Calculated properties

compound	symmetry	case	method	remark	substitution energy [eV]
Fe2GaAl	Pm-3m	Ge substituting for Ga (site 1 of 2), 1 in 8	r2SCAN	doubtful: the run may have ended in a false, metastable or unconverged electronic or spin state	0.45
LuVO4	C2/c	Sc substituting for Lu, 1 in 4	HSE06	doubtful: it includes the strain energy of another functional's geometry	0.69
InGa3PAs3	Pmm2	Pb substituting for Ga (next to 3 As and 1 P), 1 in 12	HSE06	-	2.12
ReSTe	I-4m2	cerium substituting for rhenium, 1 of 8 replaced	r2SCAN	-	-1.72
In2ZnNiRh4	P4/mmm	mercury substituting for zinc, 1 of 4 replaced	PET-OMat-S (machine-learned potential)	-	1.34
VY2O5	C2/c	nitrogen substituting for oxygen (site 2 of 5), 1 of 20 replaced	HSE06	-	3.01
AuSbS2	P-1	hafnium substituting for antimony, 1 of 8 replaced	PBEsol	-	-2.70
W3Ta2Ti	P4/mmm	hafnium substituting for tantalum, 1 of 8 replaced	PET-OMAD-S (machine-learned potential)	-	0.59
Hf4CuGaC2	P-6m2	Zn substituting for Cu, 1 in 4	HSE06	doubtful: it includes the strain energy of another functional's geometry	-0.53
GaIn3P2Sb2	P1	zinc substituting for gallium, 1 of 4 replaced	LDA	doubtful: it includes the strain energy of another functional's geometry	0.30
Zn2AuY3	P-3m1	cadmium substituting for gold, 1 of 6 replaced	BEEF-vdW	doubtful: it includes the strain energy of another functional's geometry	1.07
strontium titanium oxide	Imma	nickel substituting for titanium, 1 of 6 replaced	PBEsol	-	7.94
B4PAs2Sb	R3m	C substituting for B (next to 4 As), 1 in 16	optB88-vdW	doubtful: it includes the strain energy of another functional's geometry	2.80
AlGa2InP4	P3m1	lead substituting for indium, 1 of 4 replaced	optB88-vdW	doubtful: it includes the strain energy of another functional's geometry	1.63
Ti3Ga2N	P4132	S substituting for N, 1 in 4	optB88-vdW	doubtful: it includes the strain energy of another functional's geometry	1.20
Sb4Te3	R-3m	bromine substituting for tellurium (3-fold site), 1 of 12 replaced	rSCAN	doubtful: it includes the strain energy of another functional's geometry	-0.02